First-principles data

Crystal  Space group  Method  Remark  Formation energy referenced to the Pmmm phases of Pd$_{2}$CuSn and Ni$_{2}$CuSn [meV atom⁻¹]
Cu4 Ni5 Pd3 Sn4  Pmmm, No. 47  optB86b-vdW  doubtful: it includes the strain energy of another functional's geometry  21.65
Cu2 Ni1 Pd3 Sn2  Pmmm, No. 47  MS1  doubtful: it includes the strain energy of another functional's geometry  8.227